[HSE06 on r²SCAN geometries] crystalline germanium (Fd-3m) doped to 1.4×10²¹ cm⁻³ with substitutional magnesium (3.12 atomic percent), periodic dopants in charge state q = 0, undoped lattice parameters from r2SCAN, w/o SOC, CB edge taken as Ec(L) (remark: this method missed its lab check; the band edge that is followed isn't the host's outermost in this method): calculated band gap change of the undoped host at the same hole concentration in a jellium background = -0.034 eV
[detailed balance with unit sticking on r²SCAN+rVV10//rev-vdW-DF2] MoOI3 adsorbed on the (110) facet of Mo5Si3 with Si as the terminating layer (remark: the same calculation in rev-vdW-DF2 missed its lab check on binding energies): log10 of the thermal desorption rate constant k_des in s⁻¹ at 200 °C = -24.7, log10 of the thermal desorption rate constant k_des in s⁻¹ at 300 °C = -16.9, log10 of the thermal desorption rate constant k_des in s⁻¹ at 400 °C = -11.5
[r²SCAN+rVV10 on rev-vdW-DF2 geometries] TiO2 (anatase, (101) surface, no adsorbates), ordered monolayer of the carboxylic acid C13H23F3O2 (R-COOH → RCOO* + H*, R = 12,12,12-trifluorododecyl, H* on a surface anion), 2-molecule cell, 3.45 molecules/nm² (remark: this kind of calculation missed its lab check; such changes were mostly too negative): coating-induced work function change Δφ from the vacuum level shift under flat-band conditions = -0.33 eV
[HSE06 on r²SCAN geometries] Si (Fd-3m), Ni on Si's site at the 90° Shockley partial, Burgers vector 1/6⟨112⟩, line along ⟨110⟩, glide plane (111), core structure: glide set, with the single-period reconstruction, one defect per 15.4 Å of line (remark: the same calculation in r2SCAN missed its lab check; the clean core has a lower form, which was corrected for): dislocation binding energy for a Fermi level 0.1 eV above the valence band maximum, positive if attractive = 1.78 eV, dislocation binding energy for a Fermi level 0.98 eV above the valence band maximum, positive if attractive = 1.66 eV
[binary-encounter-Bethe (BEB) theory on G0W0 levels//ωB97X-D3(BJ)] gaseous Al(dmae), name: (2-dimethylaminoethoxo)aluminium (remark: not checked against measurements): total ionisation cross section σ_ion for 50 eV electrons = 18.2 Å², total ionisation cross section σ_ion for 70 eV electrons = 19.0 Å², total ionisation cross section σ_ion for 100 eV electrons = 18.3 Å², total ionisation cross section σ_ion for 200 eV electrons = 14.4 Å², total ionisation cross section σ_ion for 500 eV electrons = 8.39 Å², total ionisation cross section σ_ion for 1000 eV electrons = 5.07 Å²
[HSE06] wurtzite AlN (P63mc), Ge on Al's site next to O on N's site, charge +1, spin 1/2, about Cs symmetry, nucleus: Al with 1 O at 1.83 Å and 3 N at 1.86 to 1.89 Å, 3.29 Å from the atom with the most spin, mean of 2 alike (remark: this charge is never the stable one; the isotropic part lacks core polarization): smallest-magnitude principal value of the ²⁷Al hyperfine tensor = -3.21 MHz, intermediate-magnitude principal component of A(²⁷Al) = -5.14 MHz, largest-magnitude principal component of A(²⁷Al) = -5.69 MHz
[r²SCAN+rVV10] (0001) surface of InN, hydrogen-terminated away from the reaction site, reaction OH* + H* → H2O(g) (recombinative desorption) at two neighbouring top atoms (In-OH and In-H), fractional H surface coverage 0.75, slab supercell with 1.30 nm² surface area per side (remark: not checked against measurements; the surface rearranged as it relaxed): energy of reaction to the separated products = 1.45 eV
[RPBE] TaN (#189), ε phase, tension parallel to [10-10] under uniaxial-stress conditions (remark: not checked against measurements): ε_eng at peak tensile stress = 20 %
[rev-vdW-DF2] PH3 adsorbed on Al/Cu-terminated θ-CuAl2(101) (remark: this method missed its lab check on binding energies): harmonic-oscillator adsorption free energy at 10 Pa, 200 °C = 0.55 eV, harmonic-oscillator adsorption free energy at 10 Pa, 300 °C = 0.77 eV, harmonic-oscillator adsorption free energy at 10 Pa, 400 °C = 0.99 eV
[r²SCAN on r²SCAN+rVV10 geometries] OH-terminated α-cristobalite SiO2(101) bearing 4.9 single Si–OH groups per square nanometer, O atom (bonded to C and In; accepting 2 H bonds from O) of intact adsorbed InMe2(OiPr), surface concentration Γ = 0.61 nm⁻² (remark: at best metastable, as a reacted form is lower): ground-state QTAIM charge of O = -1.21 e, Bader charge of O with the core hole (hole charge included) = -0.73 e, adsorbate Bader electron gain in the core-hole state (overstates charge transfer) = 0.15
[HSE06] zinc-blende GaAs (F-43m), Ga on As's site next to Te on As's site, charge 0, spin 1/2, about Cs symmetry, nucleus: Ga with 3 As at 2.45 to 2.47 Å and 1 Ga at 2.56 Å, 2.56 Å from the atom with the most spin (remark: the isotropic part lacks core polarization): Fermi contact term for ⁶⁹Ga = 470 MHz, anisotropic part (A∥ − a_iso)/2 of the ⁶⁹Ga hyperfine interaction = 70.4 MHz
[RPBE//r²SCAN+rVV10] ScF3(100) slab at its fivefold-coordinated site, ligand transfer F* + SnCl4 → Cl* + SnFCl3, which hands Cl to a top Sc atom (originally bonded to 5 F), 1.62 nm² surface cell (remark: r2SCAN+rVV10 missed its lab check on barriers; no saddle was found): activation barrier relative to the adsorbed state = 0.39 eV, overall activation energy with desorption included, taken as the largest climb from any state to a later one = 0.63 eV
[RPBE at r²SCAN's lattice] sinoite (Si2N2O), complex of a P atom occupying a Si lattice site and a P atom occupying a Si lattice site (P_Si–P_Si), charge 0, C1 symmetry, local vibrational mode: the 2nd highest of 2, mostly of atoms other than the defect's P, in a phonon gap (remark: its lab check passed, but had no case like this): harmonic frequency = 851 1/cm
[HSE06] HfZrO4 (#7), complex of an Y atom occupying a Hf lattice site and an Y atom occupying a Zr lattice site (Y_Hf–Y_Zr), polar orthorhombic phase, Hf and Zr in alternate (001) planes, charge -1, spin 1/2, about C1 symmetry, nucleus: Y with 7 O at 2.20 to 2.34 Å, part of the defect, 3.9 Å from the atom with the most spin (remark: this charge is never the stable one; the isotropic part lacks core polarization): ⁸⁹Y principal hyperfine coupling constant (smallest in magnitude) = 0.45 MHz, intermediate-magnitude principal component of A(⁸⁹Y) = 0.57 MHz, ⁸⁹Y hyperfine A-tensor eigenvalue of largest magnitude = 0.60 MHz
[r²SCAN+rVV10] threefold-coordinated Ge atom with one dangling bond and three O neighbours, near the interface between GeO2 and Ge(001), 3.7 Å into the amorphous GeO2 from interface 2, total charge 0, reaction: Ge• + HF → Ge-F + H (remark: one path at one site in one model; not checked against measurements): ΔE‡ (forward) = 1.67 eV, reverse barrier = 0.38 eV, reaction energy = 1.29 eV
[rev-vdW-DF2] AlH3Cl* → AlH2Cl* + H*, Al/Cu-terminated η2-CuAl(001), axes b < c < a: length of the breaking Al-H bond in the transition state = 2.64 Å, transition-state imaginary-mode wavenumber with immobile slab atoms, sign dropped = 84 1/cm, net atomic Bader charges summed over the adsorbate in the transition state = -1.07 e, ZPVE correction to the forward barrier height = -0.06 eV
[PW6B95-D3(BJ)//ωB97X-D3(BJ)] gas-phase exchange Ru(CH2CHCH2)2(cod) + SiH2Cl2 = Ru(CH2CHCH2)(cod)Cl + SiH2ClCH2CHCH2, cod: 1,5-cyclooctadiene (remark: not checked against measurements): heat of reaction ΔH at 298 K = 73.0 kJ/mol
[DD-RSH-CAM] ScAl7N8 (Cm), Pb on Sc's site, an ordered alloy (remark: a charge may not be stable; this method missed its lab check on levels): emission bandwidth at 300 K for hole capture by a center of charge 0 = 0.66 eV
[LAK on r²SCAN geometries] amorphous InGaZnO_x (In/Ga/Zn molar ratio 2/3/1), O atom (bonded to 2 Ga and 1 Zn at 1.84 to 1.95 Å), melt-quench model no. 3, without defects (remark: such values missed their lab check; a learned potential made the glass): oxygen-17 quadrupolar coupling C_Q = 4.57 MHz
[LAK on r²SCAN geometries] amorphous In-Ga-Zn oxide (In:Ga:Zn = 4:1:1), O atom (bonded to 3 In; 3.37 Å from the defect) at an O vacancy (charge 0; the missing O was bonded to 4 In; nearest metals In at 1.9 Å, In at 2.2 Å, In at 2.3 Å, In at 2.7 Å and In at 3.9 Å) (remark: such values missed their lab check; a learned potential made the glass): oxygen-17 quadrupolar coupling C_Q = 4.00 MHz
[HSE06 on r²SCAN geometries] low-density a-InGaZnO4 (ρ = 5.53 g/cm³), In atom (neighbours O at 2.06, 2.19, 2.24 and 2.32 Å; H at 1.73 Å; nearest metal Zn at 2.94 Å; 1.73 Å from the defect) at an O vacancy with one H 4.3 Å away (charge +1; as H on metal; the missing O was bonded to 3 Ga and 1 Zn; the metals nearest to the vacant site are Ga at 2.1 Å, Zn at 2.2 Å, Ga at 2.4 Å, Ga at 2.5 Å and Ga at 3.1 Å) (remark: such values missed their lab check, which had only other elements; a learned potential made the glass; the structure isn't a minimum in HSE06): C_Q(¹¹⁵In) = -329 MHz, EFG asymmetry parameter η = 0.61
[HSE06 ΔSCF on r²SCAN geometries] amorphous In2O3, O atom (neighbours In at 2.07 Å (which has 4 O), In at 2.11 Å (5 O), In at 2.14 Å (5 O); 2.1 Å from the defect) at an O vacancy (charge +2; the missing O was bonded to 4 In; nearest metals In at 2.2 Å, In at 2.6 Å, In at 2.7 Å, In at 2.8 Å and In at 3.6 Å) (remark: not checked against measurements; a learned potential made the glass; includes a lasting rearrangement of the glass; without the cell's charged background, about 0.2 eV higher per unit of positive charge): ΔBE(O 1s) relative to the O mean in the defect-free film = 0.58 eV
[rev-vdW-DF2] Zr(N(CH3)2)3Cp adsorbed on Al-terminated D023-ZrAl3(110) (remark: this method missed its lab check on binding energies): harmonic-oscillator adsorption free energy at 10 Pa, 200 °C = 0.13 eV, harmonic-oscillator adsorption free energy at 10 Pa, 300 °C = 0.48 eV, harmonic-oscillator adsorption free energy at 10 Pa, 400 °C = 0.83 eV
[DD-PBE0] Cl on O's site in amorphous Ga-Zn oxide (Ga:Zn = 1:2) (remark: a learned potential made the glass; not checked against measurements): intersite standard deviation of the energy change on filling the oxygen vacancy (per ½Cl2 consumed, vacant site charge 0, filled site charge +1, εF at the CBM) = 0.13 eV, intersite standard deviation of the energy change on filling the oxygen vacancy (per ½Cl2 consumed, vacant site charge +2, filled site charge +1, εF at the CBM) = 0.38 eV
[r²SCAN+rVV10] single adsorbed tungsten atom on (111)-oriented copper strained 1.5% in biaxial tension (remark: this method missed its lab check on metal adatoms): adatom adsorption energy E_ads (gas-phase atom as zero, negative if bound) = -3.171 eV
[PBEsol on rescaled r²SCAN geometries] MoSi2 (#139), (001) cleavage with Cr replacing Mo atoms at the fracture plane, C11b structure, 2.44 Cr per nm² or 1 per 4 primitive cells of the plane, charge-neutral cell, cleaved between atomic planes 1.33 Å apart, Si-terminated on both sides (remark: not checked against measurements): change in relaxed cleavage energy per chromium atom (energy of segregation from the crystal to the cleaved surface, negative means embrittlement) = -0.14 eV, relaxed (W_sep − W_sep,pure)/W_sep,pure = -1.0 %, Griffith work of fracture after relaxation (both fracture surfaces together) = 5.22 J m⁻²
[ωB97X-D3(BJ)] gaseous NbCl5(NMe3), name: pentachloro(trimethylamine)niobium: zero-point energy correction = 3.607 eV
[binary-encounter-Bethe (BEB) theory on G0W0 levels//ωB97X-D3(BJ)] gaseous NiCl(OH), name: chloro(hydroxo)nickel (remark: not checked against measurements): total ionisation cross section σ_ion for 12 eV electrons = 0.0826 Å², total ionisation cross section σ_ion for 15 eV electrons = 1.01 Å², total ionisation cross section σ_ion for 20 eV electrons = 2.67 Å², total ionisation cross section σ_ion for 30 eV electrons = 5.06 Å², total ionisation cross section σ_ion for 50 eV electrons = 7.37 Å², total ionisation cross section σ_ion for 70 eV electrons = 8.15 Å²
[HSE06+D3(BJ)] molybdenum vacancy close to the a-SiO2/ML-MoS2 interface, 3.1 Å into the monolayer MoS2 from interface 1, at a site bonded to 6 S, Fermi level at the VBM of monolayer MoS2, against bcc Mo (remark: one site in one model; a broken-symmetry spin state; a hybrid's energy for a metal is a doubtful reference; not checked against measurements): ΔEf, charge state 0 = 7.85 eV
[PBEsol on rescaled RPBE geometries] Co (#194), C–vacancy complex, ferromagnetic, C with 5 Co neighbors (remark: not checked against measurements): interstitial C–vacancy binding energy without zero-point correction (positive = attractive) = 0.36 eV, vacancy trapping energy of interstitial carbon (ZPE from RPBE, positive if trapping is favorable) = 0.38 eV
[ωB97M-V//r²SCAN+rVV10] Ga2O3 bulk phase (C2/m), etch reaction 1/2 Ga2O3(s) + 3 HCl(g) + 2 N2H4(g) → GaCl3(N2H4)2(g) + 1.5 H2O(g) (remark: only r2SCAN+rVV10 has a lab check's verdict): total reaction energy per atom removed = -2.31 eV
[PBEsol] ZrN (#225), pure shear stress on the (001) plane in the [100] direction: true shear stress at a shear strain of 1.4% = 1.73 GPa, true shear stress at a shear strain of 3.5% = 4.30 GPa, true shear stress at a shear strain of 7% = 8.77 GPa, true shear stress at a shear strain of 10.5% = 13.5 GPa, true shear stress at a shear strain of 14% = 18.4 GPa, true shear stress at a shear strain of 17.5% = 23.0 GPa